formula	symmetry	case	functional	remark	result
one additional Ir atom in an amorphous borosilicate network with four B atoms per 15 Si atoms	-	q = +1, midgap Fermi level, mean over the most stable site in each supercell	r²SCAN+rVV10 on r²SCAN geometries	not checked against measurements; the glass is a bond-switching model	solution energy (against bulk Ir) 5.91 eV; solution energy (against a free Ir atom) -1.66 eV
TaC	Fm-3m	Br trapped at a vacancy of Ta, Br next to 5 Ta and 9 C, host C displaced off the lattice sites, including the vacancy's formation, Br taken from HBr with release of H2, removed Ta referred to the pure element	PBEsol on rescaled r²SCAN geometries	not checked against measurements	solution energy (without zero-point energy) 9.16 eV; solution energy (with zero-point energy from r2SCAN) 9.18 eV